With DFT (r2SCAN), we obtain for N solute at the fcc Rh Σ7 (321)[-111] STGB (interstitial impurity, 3.7 impurity atoms per nm²) a d$_{min}$(N-Rh) of 1.93 angstrom, a nitrogen solute charge by Bader partitioning of -0.85 e and a normal expansion relative to the clean grain boundary of 0.25 angstrom.